First-principles data

Q: What does r²SCAN+rVV10 give for a LaPbPd(10$\bar{1}$0) slab (space group #189) (6.7 Å thin film)?
A: The density of electronic states g(E) within roughly 0.2 eV on either side of the Fermi level is 0.742 states/eV per atom.

Q: What does r²SCAN+SOC give for a CNNb$_2$(110) slab (space group #36) (8.2 Å thin film)?
A: The density of electronic states g(E) within roughly 0.2 eV on either side of the Fermi level is 0.495 states/eV per atom.

Task: estimate the r2SCAN meta-GGA result for a Ga$_2$MnNi$_3$(10$\bar{1}$0) slab (space group #164) (14.0 Å thin film).
Answer: density of electronic states g(E) within roughly 0.2 eV on either side of the Fermi level 0.509 states/eV per atom, spin polarization near the Fermi level -21.54 % and maximum local spin moment 3.827 μB

Q: What does r2SCAN meta-GGA give for a HfNiRhSn(110) slab (space group #216) (4.5 Å thin film)?
A: The density of electronic states g(E) within roughly 0.2 eV on either side of the Fermi level is 0.850 states/eV per atom.